First-principles data

Task: estimate the HSE06 result for a Br atom occupying an O lattice site (5-fold site) in barium aluminum oxide (BaAl2O4) [No. 182] (4.17% Br-doped).
Answer: cell length a 5.271 Å, lattice parameter c 9.080 Å, mean dopant–neighbour distance over the 2 closest atoms 2.665 Å and ΔV_atom/V_atom 4.674 %